Computed values

1. Zn6S4SeTe (P3m1), neutral S interstitial, 36-atom cell: r2SCAN+D3(BJ) theoretical maximum bandgap in the neighbourhood of the Fermi energy 1.278 eV, theoretical energy gap between occupied and unoccupied states 1.278 eV
2. Hf5ZrSi2O16 (I-4m2): MACE-MPA-0+D3(BJ) (machine-learned potential) V/N 10.5 Å³ per atom
3. Au$_{3}$Bi (Pmmn): DFT-PBEsol near-Fermi-level density of states (DOS, window half-width ≈ 0.2 eV) 0.444 states/eV per atom
4. YSc5N6 (Pmmm), Pb substituting for Sc (site 2 of 3), 1 in 10: DFT-PBEsol theoretical maximum bandgap in the neighbourhood of the Fermi energy 0.313 eV, theoretical energy gap between occupied and unoccupied states 0.000 eV
5. lithium arsenide (Pm$\bar{3}$m), (111) slab, 9.1 Å film: DFT-PBEsol near-Fermi-level density of states (DOS, window half-width ≈ 0.2 eV) 0.402 states/eV per atom
6. HfZrS4 (C2/m), sheet, 1 layer: DFT (LDA) VBM depth below vacuum 6.50 eV
7. iron pyrite (FeS$_{2}$), (001) slab, 10.6 Å film: DFT-PBE (remark: doubtful) VBM depth below vacuum 4.97 eV
8. spinel ZnGa2O4 (Fd-3m), neutral Zn vacancy, 28-atom cell, from the pure elements: DFT (LDA) (remark: doubtful: it includes the strain energy of another functional's geometry) defect formation enthalpy ΔH$_{f}$ 7.25 eV
9. nickel (Fm$\bar{3}$m), (111) slab, 8.0 Å film: DFT (r2SCAN) work function 4.93 eV; vs experiment: work function 5.22 eV (fcc, single crystal, (111) face, thermionic emission)
10. MgCd$_{2}$ZnO$_{4}$ (Amm2), $\mathrm{V_{Zn}}^{×}$ defect, 32-atom cell: DFT-PBEsol total magnetization of the cell 2 Bohr magnetons, maximum site-projected spin moment 0.322 Bohr magnetons
11. BaSnP$_{2}$O$_{8}$ (C2/m), $\mathrm{Si_{P}}$ defect, 25% Si: DFT (r2SCAN) theoretical maximum bandgap in the neighbourhood of the Fermi energy 4.215 eV, theoretical energy gap between occupied and unoccupied states 0.267 eV; vs experiment: undoped BaSnP2O8 (C2/m): optical gap 3.65 eV (UV absorption edge, UV-Vis absorption)
12. MoFeAl (I4mm), (100) surface, 5.7 Å film: DFT-PBEsol (remark: doubtful) theoretical band-gap energy 0.00 eV
13. IrNiSi2 (Pmm2): DFT-PBEsol V/N 12.4 Å³ per atom
14. LiAuCuIn (F$\bar{4}$3m), (110) slab, 8.8 Å film: PBE+D3 (remark: doubtful: it includes the strain energy of another functional's geometry) specific surface energy 1.26 J m-2
15. Cd$_{3}$ZnSe$_{2}$Te$_{2}$ (Cmm2): Stillinger-Weber (force field) polycrystalline shear modulus in the Voigt-Reuss-Hill approximation 25.11 GPa, Hill-averaged Young's modulus 64.82 GPa, Poisson's ratio (Voigt–Reuss–Hill average) 0.290, polycrystalline longitudinal sound velocity 3.839 km/s, transverse elastic wave velocity in the polycrystal 2.086 km/s, elastic-constant Debye temperature T$_{D}$ 224.6 K
16. Ru$_{2}$GeSi (P4/mmm), (110) slab, 8.3 Å film: DFT-PBE work function 4.82 eV